Q: What does LDA give for Cd3MgSe3Te in P3m1?
A: The m_e* is 0.07 m_0.

Q: What does PET-OMat-S (machine-learned potential) give for NiRu3Cu8 in P-3m1 (remark: without LO-TO splitting)?
A: The highest-frequency Γ mode without LO–TO splitting is 245 cm-1.